r2SCAN, for its lowest face run on Ni9In7Ga2 (P6/mmm) finished: γs = 1.25 J m-2, WF = 4.62 eV
r2SCAN, for its lowest face run on tetragonal SnP finished: γs = 0.35 J m-2, WF = 4.54 eV
r2SCAN, for its lowest face run on tetragonal Zr4Mo (I4/m) finished: γs = 1.46 J m-2, WF = 3.37 eV